Calculated properties

brookite TiO2 with 2 Nd substituting for Ti and 1 O vacancy per 8 formula units, lowest-energy configuration found, zero stress
functional: PBEsol
remark: the same calculation in r2SCAN+rVV10 missed its lab check; the rutile cell is partly reconstructed; the brookite cell is probably only metastable; the brookite cell is partly reconstructed; these methods wrongly put other TiO2 phases below rutile; the brookite cell's phonons weren't tested
E − E_rutile: -128.6 meV per formula unit

brookite TiO2 with 1 Mg substituting for Ti and 1 O vacancy per 16 formula units, lowest-energy configuration found, zero stress
functional: LDA
remark: the same calculation in r2SCAN+rVV10 missed its lab check; these methods wrongly put other TiO2 phases below rutile; the brookite cell's phonons weren't tested
E − E_rutile: -22.8 meV per formula unit